Computed values

Task: estimate the r²SCAN+rVV10//rev-vdW-DF2 result for HCOO* on Co(0001) (A = 0.85 nm²) (remark: not checked against measurements).
Answer: mean formation energy per adsorbate at 1.2 per nm², referenced to H2O(g), CH4(g) and H2(g) 1.16 eV, mean formation energy per adsorbate at 2.4 per nm², referenced to H2O(g), CH4(g) and H2(g) 1.14 eV, mean formation energy per adsorbate at 3.5 per nm², referenced to H2O(g), CH4(g) and H2(g) 1.10 eV, mean formation energy per adsorbate at 4.7 per nm², referenced to H2O(g), CH4(g) and H2(g) 1.07 eV, mean formation energy per adsorbate at 5.9 per nm², referenced to H2O(g), CH4(g) and H2(g) 1.13 eV and mean formation energy per adsorbate at 7.1 per nm², referenced to H2O(g), CH4(g) and H2(g) 1.17 eV

Q: What does rev-vdW-DF2 give for the SiH3-covered Si-terminated (10-11) surface of hexagonal MoSi2 (A = 1.07 nm²) (remark: not checked against measurements; at best metastable in rev-vdW-DF2)?
A: The average formation energy per adsorbate at a coverage of 4.7 nm⁻², relative to gas-phase SiH4 and H2 is -0.52 eV, the average formation energy per adsorbate at a coverage of 5.6 nm⁻², relative to gas-phase SiH4 and H2 is -0.46 eV and the average formation energy per adsorbate at a coverage of 6.6 nm⁻², relative to gas-phase SiH4 and H2 is -0.38 eV.

Q: What does RPBE//rev-vdW-DF2 give for an adsorbate layer of SiF on Mo3Si(110) with Si termination (A = 1.35 nm²) (remark: not checked against measurements)?
A: The mean formation energy per adsorbate at 0.7 per nm², referenced to HF(g), SiH4(g) and H2(g) is -1.29 eV, the mean formation energy per adsorbate at 3.0 per nm², referenced to HF(g), SiH4(g) and H2(g) is -1.38 eV, the mean formation energy per adsorbate at 5.9 per nm², referenced to HF(g), SiH4(g) and H2(g) is -1.21 eV, the mean formation energy per adsorbate at 8.9 per nm², referenced to HF(g), SiH4(g) and H2(g) is -1.08 eV and the mean formation energy per adsorbate at 11.8 per nm², referenced to HF(g), SiH4(g) and H2(g) is -0.84 eV.

Q: What does RPBE//rev-vdW-DF2 give for a layer of adsorbed SiH on Si-terminated HfSi(210) (lattice parameters b < c < a) (A = 1.07 nm²) (remark: not checked against measurements)?
A: The average formation energy per adsorbate at a coverage of 0.9 nm⁻², relative to gas-phase SiH4 and H2 is 0.16 eV, the average formation energy per adsorbate at a coverage of 3.7 nm⁻², relative to gas-phase SiH4 and H2 is -0.15 eV, the average formation energy per adsorbate at a coverage of 7.5 nm⁻², relative to gas-phase SiH4 and H2 is -0.10 eV, the average formation energy per adsorbate at a coverage of 9.4 nm⁻², relative to gas-phase SiH4 and H2 is -0.06 eV, the average formation energy per adsorbate at a coverage of 11.2 nm⁻², relative to gas-phase SiH4 and H2 is -0.02 eV and the average formation energy per adsorbate at a coverage of 13.1 nm⁻², relative to gas-phase SiH4 and H2 is 0.07 eV.

Q: What does optB88-vdW//rev-vdW-DF2 give for Nb/NbSi2(10-12) adlayer system with atomic Nb on the Si termination (A = 1.53 nm²) (remark: not checked against measurements; the surface itself rearranges; at best metastable in rev-vdW-DF2; lies above a mixture of thinner and denser layers in rev-vdW-DF2; may be far too high, as forms that rebuild the surface were set aside)?
A: The adlayer formation energy per adsorbate at 11.7/nm², with bulk Nb as the reference state is 0.33 eV.

Q: What does optB88-vdW//rev-vdW-DF2 give for atomic Br adlayer on Si-terminated tetragonal WSi2(112) (A = 1.24 nm²) (remark: not checked against measurements)?
A: The average formation energy per adsorbate at a coverage of 0.8 nm⁻², relative to gas-phase Br2 is -2.07 eV, the average formation energy per adsorbate at a coverage of 3.2 nm⁻², relative to gas-phase Br2 is -2.03 eV and the average formation energy per adsorbate at a coverage of 4.8 nm⁻², relative to gas-phase Br2 is -1.99 eV.

Task: estimate the RPBE//rev-vdW-DF2 result for an adlayer of atomic F on Si-terminated MnP-type RhSi(011) (axes b < a < c) (1.58 nm² cell) (remark: not checked against measurements).
Answer: average formation energy per adsorbate at a coverage of 0.6 nm⁻², relative to gas-phase F2 -4.10 eV, average formation energy per adsorbate at a coverage of 2.5 nm⁻², relative to gas-phase F2 -4.08 eV and average formation energy per adsorbate at a coverage of 5.1 nm⁻², relative to gas-phase F2 -4.00 eV

Q: What does rev-vdW-DF2 give for a C5H5 overlayer on Si-terminated Mo5Si3(110) (A = 1.01 nm²) (remark: not checked against measurements; at best metastable in rev-vdW-DF2)?
A: The average formation energy per adsorbate at a coverage of 6.0 nm⁻², relative to gas-phase CH4 and H2 is 6.11 eV.

Task: estimate the rev-vdW-DF2 result for F/Ir(111) adlayer system with atomic F (A = 1.03 nm²) (remark: at best metastable in rev-vdW-DF2; a forced packing, past saturation).
Answer: average formation energy per adsorbate at a coverage of 21.3 nm⁻², relative to gas-phase F2 -1.40 eV

Task: estimate the r²SCAN+rVV10//rev-vdW-DF2 result for a CH3O adsorbate layer on Si-terminated IrSi(011), indexed with b < a < c (A = 1.57 nm²) (remark: not checked against measurements; the surface itself rearranges; may be far too high, as forms that rebuild the surface were set aside).
Answer: mean formation energy per adsorbate at 12.7 per nm², referenced to CH4(g), H2O(g) and H2(g) 0.97 eV

Q: What does rev-vdW-DF2 give for H/Mo(110) adlayer system with atomic H (A = 1.12 nm²) (remark: at best metastable in rev-vdW-DF2)?
A: The average formation energy per adsorbate at a coverage of 22.3 nm⁻², relative to gas-phase H2 is -0.43 eV and the average formation energy per adsorbate at a coverage of 23.2 nm⁻², relative to gas-phase H2 is -0.40 eV.

Q: What does optB88-vdW//rev-vdW-DF2 give for an adlayer of acac on Al-terminated θ-CuAl2(001) (1.46 nm² cell, acac: acetylacetonate) (remark: not checked against measurements; the surface itself rearranges)?
A: The mean formation energy per adsorbate at 1.4 per nm², referenced to CH4(g), H2O(g) and H2(g) is 2.08 eV, the mean formation energy per adsorbate at 2.7 per nm², referenced to CH4(g), H2O(g) and H2(g) is 2.05 eV, the mean formation energy per adsorbate at 3.4 per nm², referenced to CH4(g), H2O(g) and H2(g) is 2.49 eV and the mean formation energy per adsorbate at 4.1 per nm², referenced to CH4(g), H2O(g) and H2(g) is 3.01 eV.

Q: What does RPBE//rev-vdW-DF2 give for O/Ni(111) adlayer system with atomic O (A = 0.85 nm²) (remark: not checked against measurements; the surface itself rearranges)?
A: The average formation energy per adsorbate at a coverage of 14.2 nm⁻², relative to gas-phase O2 is -1.05 eV.

Q: What does optB88-vdW//rev-vdW-DF2 give for an adsorbate layer of CHC on Al3Ti(110) with Al termination (A = 1.4 nm²) (remark: not checked against measurements)?
A: The average formation energy per adsorbate at a coverage of 0.7 nm⁻², relative to gas-phase CH4 and H2 is 2.88 eV.

Task: estimate the rev-vdW-DF2 result for an adlayer of CH3O on Ni/Si-terminated NiSi(111) (1.16 nm² cell) (remark: not checked against measurements).
Answer: mean formation energy per adsorbate at 0.9 per nm², referenced to CH4(g), H2O(g) and H2(g) -0.37 eV, mean formation energy per adsorbate at 2.6 per nm², referenced to CH4(g), H2O(g) and H2(g) -0.37 eV, mean formation energy per adsorbate at 4.3 per nm², referenced to CH4(g), H2O(g) and H2(g) -0.20 eV, mean formation energy per adsorbate at 5.2 per nm², referenced to CH4(g), H2O(g) and H2(g) -0.17 eV and mean formation energy per adsorbate at 7.8 per nm², referenced to CH4(g), H2O(g) and H2(g) 0.05 eV

Task: estimate the r²SCAN+rVV10//rev-vdW-DF2 result for I/Cu(111) adlayer system with atomic I (A = 0.9 nm²).
Answer: average formation energy per adsorbate at a coverage of 7.8 nm⁻², relative to gas-phase I2 -1.67 eV

Q: What does rev-vdW-DF2 give for an adlayer of CH on Al-terminated Al3Ta(110) (1.4 nm² cell) (remark: not checked against measurements; the surface itself rearranges)?
A: The average formation energy per adsorbate at a coverage of 8.6 nm⁻², relative to gas-phase CH4 and H2 is 1.64 eV, the average formation energy per adsorbate at a coverage of 9.3 nm⁻², relative to gas-phase CH4 and H2 is 1.68 eV and the average formation energy per adsorbate at a coverage of 10.0 nm⁻², relative to gas-phase CH4 and H2 is 1.72 eV.

Task: estimate the optB88-vdW//rev-vdW-DF2 result for an adlayer of Me-amd on Sc/Si-terminated ScSi(010) (axes c < a < b) (1.16 nm² cell, Me-amd: N,N'-dimethylacetamidinate) (remark: not checked against measurements; a forced packing, past saturation).
Answer: mean formation energy per adsorbate at 4.3 per nm², referenced to CH4(g), NH3(g) and H2(g) 2.61 eV

Q: What does rev-vdW-DF2 give for an adlayer of CH2CHCH2 on Co/Si-terminated CoSi2(110) (1.21 nm² cell) (remark: not checked against measurements; the surface itself rearranges; a forced packing, past saturation)?
A: The average formation energy per adsorbate at a coverage of 8.2 nm⁻², relative to gas-phase CH4 and H2 is 3.59 eV.

Task: estimate the r²SCAN+rVV10//rev-vdW-DF2 result for CHC on CoAl(110) with mixed Al/Co termination (A = 0.91 nm²) (remark: not checked against measurements; lies above a mixture of thinner and denser layers in rev-vdW-DF2; the slab's lower magnetic state isn't used).
Answer: average formation energy per adsorbate at a coverage of 2.2 nm⁻², relative to gas-phase CH4 and H2 2.50 eV and average formation energy per adsorbate at a coverage of 3.3 nm⁻², relative to gas-phase CH4 and H2 2.45 eV

Q: What does rev-vdW-DF2 give for O adatom overlayer on Al/Rh-terminated RhAl(110) (A = 1.01 nm²) (remark: not checked against measurements; the surface itself rearranges; at best metastable in rev-vdW-DF2; lies above a mixture of thinner and denser layers in rev-vdW-DF2; may be far too high, as forms that rebuild the surface were set aside)?
A: The average formation energy per adsorbate at a coverage of 13.8 nm⁻², relative to gas-phase O2 is -2.57 eV.

Q: What does RPBE//rev-vdW-DF2 give for CH3C* on Rh(111) (A = 1.01 nm²) (remark: a forced packing, past saturation)?
A: The average formation energy per adsorbate at a coverage of 10.9 nm⁻², relative to gas-phase CH4 and H2 is 2.71 eV and the average formation energy per adsorbate at a coverage of 11.9 nm⁻², relative to gas-phase CH4 and H2 is 3.04 eV.

Q: What does r²SCAN+rVV10//rev-vdW-DF2 give for the (10-15) face of ruthenium bearing a layer of surface-bound Me-amd (1.69 nm² cell, Me-amd: N,N'-dimethylacetamidinate) (remark: not checked against measurements)?
A: The mean formation energy per adsorbate at 4.1 per nm², referenced to CH4(g), NH3(g) and H2(g) is 3.37 eV.

Task: estimate the optB88-vdW//rev-vdW-DF2 result for N/W(110) adlayer system with atomic N (A = 1.14 nm²) (remark: the surface itself rearranges).
Answer: average formation energy per adsorbate at a coverage of 14.9 nm⁻², relative to gas-phase N2 -1.20 eV and average formation energy per adsorbate at a coverage of 15.8 nm⁻², relative to gas-phase N2 -1.08 eV